r2SCAN run on AgScHfSe4 (silver scandium hafnium selenide) (P4122), (001) surface finished: surface energy σ = 0.5 J/m²
r2SCAN run on TiB4 (C2/m) finished: formation energy from the elements = -0.5 eV atom⁻¹